{"formula": "W(110), with half a layer of O in threefold hollows (2×1)", "case": "etch step *W + *OH + HCl(g) → *W-Cl + H2O(g) (HCl turning OH into H2O; once the site has reacted with 1 HCl), surface area of 1.13 nm² per cell", "xc": "r²SCAN+rVV10", "r(W-Cl) at the TS, bond formed [angstrom]": 3.51, "r(O-H) at the TS, bond formed [angstrom]": 1.71, "Cl-H separation at the saddle point (bond broken in the reaction) [angstrom]": 1.34, "O–W separation at the saddle point (shortest of 3 bonds broken in the reaction) [angstrom]": 2.18, "O–W separation at the saddle point (longest of 3 bonds broken in the reaction) [angstrom]": 3.13, "minimum possible magnitude of the TS imaginary frequency [cm^-1]": 30}